Computed values

Calculations on TiTa2NbC4 [C2/m] (uniaxial strain ∥ [100]: +2%, transverse dimensions constant) with PET-MAD-S 1.6 (machine-learned potential) yield a strain energy of 5.606 meV per atom and a uniaxial stress (+ tensile, − compressive) of 8.159 GPa.
Calculations on Co3Cu3Sn2 [Pmm2] (uniaxially strained by -2.4% along [100]) with SevenNet-0 (machine-learned potential) yield a strain energy of 2.519 meV per atom and a uniaxial stress (+ tensile, − compressive) of -2.575 GPa.
With PBEsol+D3(BJ), we obtain for wurtzite AlN [P63mc] (-0.8% biaxial strain in the (0001) plane) a strain energy of 1.974 meV per atom and a mean in-plane stress σ∥ (positive = tensile) of -3.813 GPa.
With GGA-PBEsol, we obtain for a free-standing 2D crystal of GeSe (uniaxial ε = +3% along the shortest lattice translation) a strain energy of 4.542 meV per atom and a uniaxial stress (tension positive) of 1.277 N/m.